Calculated properties

* Pb3Pt4SiTi4 in Amm2, no. 38: PET-OMAD-S (machine-learned potential) formation energy per atom -0.6 eV per atom